Calculated properties

Compound; Space group; Case; Functional; Result
InS; C2/m; sheet, 1 layer; PBE+D3(BJ); cleavage energy 0.49 J/m²
tetragonal AGS (110) surface; -; 10.2-Å-thick slab; r²SCAN+D4; surface energy 0.58 J/m²